[PW91] K2InCoF6 (potassium indium cobalt fluoride) (Fm-3m, cubic): mean density of states in a window of roughly ±0.2 eV centred on EF = 0.898 states/eV per atom, spin polarisation near the Fermi level = -93.21 %, largest on-site spin moment = 2.370 μ_B
[DFT-PBE] B2 NiMn: mean density of states in a window of roughly ±0.2 eV centred on EF = 0.763 states/eV per atom, mean Fermi speed = 3.536 10⁵ m/s, spin polarisation near the Fermi level = -58.21 %, largest on-site spin moment = 3.472 μ_B
[DFT-PBE] CoPt2Ni intermetallic (Cm, monoclinic), -1% strain applied along the [100] axis: mean density of states in a window of roughly ±0.2 eV centred on EF = 1.163 states/eV per atom, mean Fermi speed = 2.862 10⁵ m/s, spin polarisation near the Fermi level = -55.68 %, largest on-site spin moment = 1.863 μ_B
[DFT-PBEsol] ZrCuHg2 (F-43m), +2% biaxial strain in the (001) plane: mean density of states in a window of roughly ±0.2 eV centred on EF = 0.408 states/eV per atom, mean Fermi speed = 5.634 10⁵ m/s, ΔE vs. the undeformed cell = 2.253 meV per atom
[DFT-PBE] Ir4GeSi3 (R3, rhombohedral), using the Co4GeSi3 cell parameters: mean density of states in a window of roughly ±0.2 eV centred on EF = 0.070 states/eV per atom
[DFT-PBE] PbZnTe2 (lead zinc telluride) (R-3m, rhombohedral), at a pressure of 4 GPa: mean density of states in a window of roughly ±0.2 eV centred on EF = 0.203 states/eV per atom, mean Fermi speed = 6.246 10⁵ m/s
[DFT-PBEsol] Ag3Au3Sn2 (R-3m): mean density of states in a window of roughly ±0.2 eV centred on EF = 0.260 states/eV per atom
[RPBE] VMoN2 (vanadium molybdenum nitride) (P-6m2, hexagonal): mean density of states in a window of roughly ±0.2 eV centred on EF = 0.622 states/eV per atom
[DFT-PBE] HfMoN2 (P-6m2): mean density of states in a window of roughly ±0.2 eV centred on EF = 0.452 states/eV per atom, mean Fermi speed = 4.400 10⁵ m/s
[r²SCAN+rVV10] Ru3Si2 (P-6m2): mean density of states in a window of roughly ±0.2 eV centred on EF = 0.926 states/eV per atom
[DFT-PBE] Y2Co2O3S3 (P-4m2, tetragonal): mean density of states in a window of roughly ±0.2 eV centred on EF = 0.636 states/eV per atom, spin polarisation near the Fermi level = -35.49 %, largest on-site spin moment = 0.507 μ_B
[revPBE] LiMg intermetallic (P4/mmm, tetragonal): mean density of states in a window of roughly ±0.2 eV centred on EF = 0.415 states/eV per atom, Drude ħω_p (rms average over x, y and z) = 6.966 eV, ħω_p,ab = 6.988 eV, ωp ∥ c = 6.922 eV, direction-averaged ρλ = 10.09 10⁻¹⁶ Ω m², basal-plane ρλ = 10.04 10⁻¹⁶ Ω m²
[PBE+D3(BJ)] InSbS4 (Cmmm, orthorhombic) (remark: doubtful): mean density of states in a window of roughly ±0.2 eV centred on EF = 0.249 states/eV per atom
[AM05] TaWMo6 (Pm): mean density of states in a window of roughly ±0.2 eV centred on EF = 0.541 states/eV per atom
[vdW-DF-cx] CaY intermetallic (Pm-3m, cubic), -3% strain applied along the [110] axis: mean density of states in a window of roughly ±0.2 eV centred on EF = 1.599 states/eV per atom, mean Fermi speed = 2.410 10⁵ m/s, ΔE vs. the undeformed cell = 3.145 meV per atom, uniaxial stress (+ tensile, − compressive) = -0.972 GPa
[DFT-PBE] KCu4As2 (potassium copper arsenide) (R-3m, rhombohedral), ε_biax = +3% in the (0001) plane, all other strains zero: mean density of states in a window of roughly ±0.2 eV centred on EF = 0.326 states/eV per atom, ΔE vs. the undeformed cell = 17.36 meV per atom, avg. in-plane stress (+ = tension) = 4.784 GPa
[DFT-PBE] ε-NbN (P63/mmc), started as P63/mmc: mean density of states in a window of roughly ±0.2 eV centred on EF = 0.599 states/eV per atom, energy per atom referenced to the WC-type structure = 190.3 meV per atom
[DFT-PBEsol] NbW2Si6 (C222): mean density of states in a window of roughly ±0.2 eV centred on EF = 0.254 states/eV per atom
[DFT (LDA)] hafnium nitride (P63/mmc, hexagonal), (0001) plane strained biaxially by -3%: mean density of states in a window of roughly ±0.2 eV centred on EF = 0.289 states/eV per atom
[DFT (LDA)] YNbCoAu intermetallic (Amm2, orthorhombic), at a pressure of 6 GPa (remark: doubtful: the average over energy may be far from the value at the Fermi level itself, and can even change the other way): mean density of states in a window of roughly ±0.2 eV centred on EF = 0.533 states/eV per atom
[LAK] CdSn2CuO4 (cadmium tin copper oxide) (P4mm, tetragonal), at a pressure of 1 GPa (remark: doubtful): mean density of states in a window of roughly ±0.2 eV centred on EF = 0.113 states/eV per atom
[WC] CuNiF4 (copper nickel fluoride) (Cmmm, orthorhombic): mean density of states in a window of roughly ±0.2 eV centred on EF = 0.713 states/eV per atom, spin polarisation near the Fermi level = -94.60 %, largest on-site spin moment = 1.737 μ_B
[DFT-PBE] CuSnAl2S5 (P3m1), at 4 GPa: mean density of states in a window of roughly ±0.2 eV centred on EF = 0.325 states/eV per atom
[DFT-PBE] RhPtCu2 intermetallic (P4/mmm, tetragonal): mean density of states in a window of roughly ±0.2 eV centred on EF = 1.534 states/eV per atom, mean Fermi speed = 2.442 10⁵ m/s, spin polarisation near the Fermi level = -12.42 %, largest on-site spin moment = 0.295 μ_B
[DFT-PBEsol] TaNiSi2 (tantalum nickel silicide) (I4/mmm, tetragonal), at a pressure of 2.5 GPa: mean density of states in a window of roughly ±0.2 eV centred on EF = 0.734 states/eV per atom, mean Fermi speed = 3.050 10⁵ m/s
[RPBE] AlAg3 intermetallic (Pm-3m, cubic): mean density of states in a window of roughly ±0.2 eV centred on EF = 0.288 states/eV per atom, mean Fermi speed = 12.12 10⁵ m/s
[WC] CaCu5-type LaNi5 (P6/mmm), -0.8% biaxial strain in the (0001) plane: mean density of states in a window of roughly ±0.2 eV centred on EF = 1.044 states/eV per atom, spin polarisation near the Fermi level = -18.67 %, largest on-site spin moment = 0.283 μ_B
[DFT-r2SCAN] Hf2Ti3N5 (hafnium titanium nitride) (R-3m, rhombohedral): mean density of states in a window of roughly ±0.2 eV centred on EF = 0.403 states/eV per atom
[DFT-r2SCAN] BiP3Se2Te4 (Imm2), at 4 GPa: mean density of states in a window of roughly ±0.2 eV centred on EF = 0.505 states/eV per atom
[DFT (LDA)] AgZn intermetallic (Pm-3m, cubic), using the HfZn cell parameters: mean density of states in a window of roughly ±0.2 eV centred on EF = 0.261 states/eV per atom, mean Fermi speed = 14.32 10⁵ m/s
[optB88-vdW] L12 MgAg3, (001) plane strained biaxially by +1%: mean density of states in a window of roughly ±0.2 eV centred on EF = 0.284 states/eV per atom, mean Fermi speed = 12.91 10⁵ m/s, ΔE vs. the undeformed cell = 1.235 meV per atom, avg. in-plane stress (+ = tension) = 0.893 GPa
[DFT (LDA)] CoMo intermetallic (Pm-3m, cubic): mean density of states in a window of roughly ±0.2 eV centred on EF = 1.976 states/eV per atom, mean Fermi speed = 2.750 10⁵ m/s, spin polarisation near the Fermi level = -34.67 %, largest on-site spin moment = 1.028 μ_B